SevenNet-0 (machine-learned potential) gives Na2LiSbO4 (space group P-6m2) an enthalpy of formation of -1.36 eV atom⁻¹.
LDA predicts that SnZnN2 (space group No. 187) has an enthalpy of formation of 0.52 eV atom⁻¹.
MACE-MPA-0 (machine-learned potential) predicts that Ca2ZrTiO6 (space group P4/mmm) has an enthalpy of formation of -3.20 eV atom⁻¹.
PET-MAD-S 1.6 (machine-learned potential) gives beta-SnF2 (space group P212121) an enthalpy of formation of -2.41 eV atom⁻¹. Experimentally, SnF2 (monoclinic, C2/c) has a formation enthalpy of -649 kJ/mol.
MACE-MPA-0 (machine-learned potential) gives GaTlPAs (space group No. 119) an enthalpy of formation of -0.08 eV atom⁻¹.
PET-MAD-S 1.6 (machine-learned potential) predicts that rhombohedral InSe (remark: doubtful: it includes the strain energy of another functional's geometry) has an enthalpy of formation of -0.68 eV atom⁻¹. Measurements on it find a formation enthalpy of -118 kJ/mol (rhombohedral, 298 K).
PBEsol gives ZrSi4CGe4 (space group No. 8) an enthalpy of formation of 0.20 eV atom⁻¹.
PET-OMat-S+D3(BJ) (machine-learned potential) predicts that Al8Te2Se3S3 (space group No. 8) has an enthalpy of formation of -0.62 eV atom⁻¹.